PBE gives a Ge dopant on a Ga site (Ge_Ga) in ordered In0.75Ga0.25N (Cm) ((001) biaxial strain ε = +1.2% (a {10-11} plane of the underlying hexagonal structure), substituted fraction 1/4) a substitution energy of 0.86 eV. PBEsol gives a (11-20)-oriented rhombohedral perovskite lanthanum aluminate surface (8.0 Å thick layer) an average nearest-neighbour interatomic distance of 1.959 Å, a slab thickness between the outermost nuclei of 7.335 Å and a minimum atomic pair distance r_min of 1.821 Å. When TaS2 (phase not stated) is measured, the formation enthalpy is -354 kJ/mol (298.15 K). rev-vdW-DF2 predicts that 1T-tantalum disulfide (P-3m1) has a ΔEf of -1.18 eV/atom. MACE-MPA-0 (machine-learned potential) predicts that Ta2WMoP4 (Cm) has a modulus of rigidity (Hill average) of 130.7 GPa, an E_Hill of 328.3 GPa and a ν (Hill average) of 0.256.